Computed values

With rev-vdW-DF2, we obtain for an adlayer of atomic N on Si-terminated MnP-type RhSi(011) (axes b < a < c) (1.58 nm² cell) (remark: not checked against measurements; the surface itself rearranges) an adlayer formation energy per adsorbate at 10.1/nm², with gas-phase N2 as the reference state of 0.50 eV. With DFT (LDA), we obtain for t-phase ZrO2 (P42/nmc) with 3.12% Sr (cation-site basis) and 1.56% compensating O vacancies (O-site basis) (clamped to the polar phase's (111) plane at 0% biaxial strain, in its own lowest orientation, one quasi-random Zr31SrO63 cell) (remark: not checked against measurements) a min(a_pc, b_pc, c_pc) of 5.052 Å, an intermediate-length cell edge in the pseudocubic setting of 5.057 Å and a max(a_pc, b_pc, c_pc) of 5.132 Å. With transition-state theory on r2SCAN+rVV10, we obtain for the reaction HfI4 → HfI3* + I* on amorphous Al2O3 with 7.2×10¹⁴ OH/cm² (1.11 nm² cell, gas at 10 Pa) (remark: this method missed its lab check on sticking probabilities; includes a surface proton's move; one patch of a glass that a learned potential made; other bonds change too; the slab has a lower form) a log10(A / s⁻¹) for the reaction from the adsorbed state at 250 °C of 12.7 and a log10 of the rate constant from the adsorbed state in s⁻¹ at 250 °C of 10.0. With ωB97M-V//ωB97X-D3(BJ), we obtain for gaseous PtO(OH)2 (name: dihydroxooxoplatinum) (remark: not checked against measurements) an ionization energy without geometry relaxation of 9.64 eV, an adiabatic ionization potential of 9.46 eV, a vertical electron affinity of 1.56 eV, an adiabatic electron affinity (AEA) of 2.79 eV and a vertical detachment energy of the anion of 3.56 eV. Calculations on perovskite SrZrO3 ((111) film at -2% biaxial strain, space group P21/c, pseudocubic axes a ≤ b ≤ c) with r2SCAN+rVV10 (remark: not checked against measurements) yield a unit-cell dimension a of 4.057 Å, a lattice parameter b of 4.075 Å, a unit-cell dimension c of 4.075 Å, a cell volume divided by the number of formula units of 67.31 Å³, a mean angle subtended at a shared anion by adjacent octahedral cations of 154.7 ° and a maximum absolute deviation of the lattice angles α, β, γ from 90° of 1.6 °. Calculations on the gas-phase ion-pair formation e⁻ + Zn(OAc)2 → Zn(OAc)⁺ + OAc⁻ + e⁻ with B2GP-PLYP-D3(BJ)//ωB97X-D3(BJ) (remark: not checked against measurements) yield an E_th (thermochemical, 0 K) of 9.21 eV. Calculations on the gas-phase reaction SiF2(OH)2 → SiF2(OH) + OH with a collision-limit estimate on PBE0-D3(BJ) (remark: not checked against measurements) yield a log10(k∞,max/s⁻¹) at 200 °C of -42.7, a log10(k∞,max/s⁻¹) at 300 °C of -32.1 and a log10(k∞,max/s⁻¹) at 400 °C of -24.6. With ωB97M-V//ωB97X-D3(BJ), we obtain for gaseous ReCl3⁻ (sextet, anion of: rhenium trichloride) (remark: a ground state's spin is unsure; the ion may have a lower form) an electronic energy of the S = 3/2 state relative to the S = 5/2 state of 0.09 eV. With PBE0-D3(BJ)//ωB97X-D3(BJ), we obtain for the gas-phase dissociative ionization e⁻ + Si(NSi2H6) → Si⁺ + NSi2H6 + 2 e⁻ (remark: not checked against measurements) an E_th (thermochemical, 0 K) of 12.64 eV. Calculations on vacancy-mediated migration of Ni in titanium trialuminide [I4/mmm, #139] (on Al's site, paired with a vacancy of Al) with optB86b-vdW on r2SCAN geometries (remark: not checked against measurements; the host rearranges differently round the pair and the lone vacancy) yield an E_b(solute–vacancy), with E_b > 0 for attraction of 0.35 eV. With DFT-r2SCAN, we obtain for an In atom (bonded to 5 O; 3.64 Å from the defect) at an O vacancy holding one H (charge -1; as H on metal; the missing O was bonded to 3 In and 1 Zn; nearest metals Zn at 1.6 Å, In at 2.1 Å, In at 2.2 Å, In at 3.6 Å and In at 3.7 Å) in amorphous phase of In-Ga-Zn-O with 4:1:1 cation stoichiometry (remark: not checked against measurements; a learned potential made the glass; it may ionize in a larger cell; metals trap two of the electrons, and in HSE06 such forms are almost never as stable as charge +1; includes a lasting rearrangement of the glass; without the cell's charged background, about 0.2 eV higher per unit of positive charge; with the core hole its sign may differ) an initial-state In 1s core-level binding energy shift relative to the In average in the defect-free film of -0.49 eV and an initial-state chemical shift of the In 1s XPS binding energy from the same atom's defect-free value of -0.09 eV. Calculations on the Ni/Si-terminated NiSi(010) slab with Ge substituted for one of its top-layer Si atoms (axes b < a < c) with rev-vdW-DF2 (remark: this method missed its lab check on pure metals) yield a Ge-for-Si substitution energy vs. solid germanium and silicon of -0.14 eV and a segregation energy relative to the equivalent site 5.0 Å below the surface (negative if this site is favored) of -0.62 eV.